{"compound": "Ti3Zn3N", "space_group": "No. 227", "system": "Co-on-Zn substitution (6-fold site), site fraction 1/12", "method": "SevenNet-l3i5 (machine-learned potential)", "substitution energy [eV]": 0.11}
{"compound": "La3NTe3", "space_group": "No. 12", "system": "C-on-N substitution, site fraction 1/4", "method": "HISS", "theoretical widest DOS gap near the Fermi level E_F [eV]": 0.892, "theoretical E_gap (HOMO-LUMO) [eV]": 0.847, "total spin moment per cell [μB]": 1, "maximum spin magnetic moment on a single atom [μB]": 0.307}
{"compound": "YbPb3(1 1 1) surface", "space_group": "No. 221", "system": "8.3 Å thick layer", "method": "HSE06", "remark": "doubtful: it includes the strain energy of another functional's geometry", "surface energy σ [J m-2]": 0.49}
{"compound": "MnFeCo3Ni3", "space_group": "No. 47", "system": "Mg-on-Mn substitution, site fraction 1/4", "method": "r²SCAN", "density of electronic states g(E) within roughly 0.4 eV on either side of the Fermi level [states/eV per atom]": 0.691, "spin polarization around the Fermi energy [%]": -56.80, "total spin moment per cell [μB]": 51.21, "maximum spin magnetic moment on a single atom [μB]": 3.495}
{"compound": "CaRu2C2(1 0 0) surface", "space_group": "No. 139", "system": "7.5 Å thick layer", "method": "r²SCAN", "mean distance to the closest neighbouring atom [Å]": 2.094, "film thickness (nucleus to nucleus) [Å]": 6.414, "closest atom–atom distance [Å]": 1.901}
{"compound": "CdZn2SSe2(1 0 0) surface", "space_group": "No. 119", "system": "4.0 Å thick layer", "method": "HSE06", "valence band maximum below the vacuum level [eV]": 6.15}
{"compound": "Li4Ba4Bi3Sb", "space_group": "No. 107", "method": "vdW-DF2", "remark": "doubtful: it includes the strain energy of another functional's geometry", "mixing enthalpy with respect to P4/nmm LiBaBi and P4/nmm LiBaSb [meV per atom]": 0.948}
{"compound": "Cu2SnS3", "space_group": "Imm2", "system": "(010) surface, 5.7 Å film", "method": "HSE06+BSE", "binding energy E_bind of the lowest momentum-direct exciton [eV]": 0.574, "first bright exciton energy E_X [eV]": 0.875}
{"compound": "BaSr4Zn", "space_group": "P4/mmm", "system": "In substituting for Zn, 1 in 4", "method": "PBEsol", "density of electronic states g(E) within roughly 0.4 eV on either side of the Fermi level [states/eV per atom]": 1.226}
{"compound": "Fe3RuAl12", "space_group": "No. 38", "method": "B1WC", "theoretical band gap [eV]": 0.68}
{"compound": "Mg2SSe", "space_group": "Pmmn", "system": "(100) surface, 7.5 Å film", "method": "LDA", "remark": "doubtful: it includes the strain energy of another functional's geometry", "surface energy σ [J m-2]": 1.06}
{"compound": "Pt2GeSi", "space_group": "Pmc21", "system": "(100) surface, 9.1 Å film", "method": "HSE06", "work function φ [eV]": 4.89}
{"compound": "AgCu9(1 0 1) surface", "space_group": "No. 123", "system": "7.7 Å thick layer", "method": "HSEsol", "theoretical band gap [eV]": 0.00}
{"compound": "GeSiCSn", "space_group": "No. 6", "system": "neutral Sn vacancy defect (site 2 of 2), cell size N_atoms = 32", "method": "HISS", "remark": "doubtful: the run may have ended in a false, metastable or unconverged electronic or spin state", "density of electronic states g(E) within roughly 0.4 eV on either side of the Fermi level [states/eV per atom]": 0.186}
{"compound": "Y2NiAl4Si2", "space_group": "No. 139", "system": "neutral Y vacancy defect, cell size N_atoms = 36", "method": "vdW-DF-C09", "density of electronic states g(E) within roughly 0.4 eV on either side of the Fermi level [states/eV per atom]": 0.333}
{"compound": "AuCu2", "space_group": "I4/mmm", "system": "(110) surface, 6.5 Å film", "method": "HSE06", "density of electronic states g(E) within roughly 0.2 eV on either side of the Fermi level [states/eV per atom]": 0.197}
{"compound": "Y5ZrSb6", "space_group": "No. 12", "method": "PET-MAD-S 1.6 (machine-learned potential)", "remark": "without LO-TO splitting", "highest phonon wavenumber at q = 0 (without LO–TO splitting) [cm⁻¹]": 171}
{"compound": "MgZn5O6", "space_group": "P2", "system": "neutral Zn vacancy (site 2 of 3), 24-atom cell", "method": "r²SCAN", "avg. 1NN radial relaxation around the defect (+ outward, − inward) [Å]": 0.220, "largest displacement of a host atom [Å]": 0.251}
{"compound": "HfTiN", "space_group": "No. 156", "method": "r²SCAN", "lattice parameter along the a axis [Å]": 3.125, "c [Å]": 4.965, "mass per unit volume [g/cc]": 9.508, "mean distance to the closest neighbouring atom [Å]": 2.160, "closest atom–atom distance [Å]": 2.126}
{"compound": "Zr4Ga2BC", "space_group": "No. 10", "method": "PBEsol", "cell volume per atom [Å³/atom]": 16.9}
{"compound": "MoRh2Zn", "space_group": "P4/mmm", "method": "LDA", "remark": "without LO-TO splitting", "highest phonon wavenumber at q = 0 (without LO–TO splitting) [cm⁻¹]": 258}
{"compound": "CuAl2-type Ta2Ni", "system": "Sn-on-Ta substitution, site fraction 1/16", "method": "r²SCAN", "lattice parameter along the a axis [Å]": 6.193, "c [Å]": 4.860, "⟨d_NN⟩ (dopant site, 15-fold coordination) [Å]": 3.017, "atomic volume change ΔΩ/Ω_0 [%]": 0.470}
{"compound": "Mg3IrAu2(1 0 1) surface", "space_group": "No. 123", "system": "15.0 Å thick layer", "method": "HSE06", "remark": "doubtful: it includes the strain energy of another functional's geometry", "surface energy σ [J m-2]": 1.45}
{"compound": "ordered In0.6Al0.4Sb(1 0 0) surface", "space_group": "No. 44", "system": "6.8 Å thick layer", "method": "HSE06", "theoretical band gap [eV]": 0.68}